First-principles data

r2SCAN+rVV10 gives Cs2ZrP2O8 [P-3m1] an enthalpy of formation of -2.86 eV/atom.
r²SCAN predicts that NbMg2N3 [Cmcm] has a crystal density of 4.15 g/cc and a cohesive energy of 5.26 eV/atom.
r²SCAN gives Cd3Cs2S4 [Ibam] a V/N of 29.9 Å3/atom.
GGA-PBE gives NbOI2 (niobium oxide diiodide) [C2] an enthalpy of formation of -1.31 eV/atom.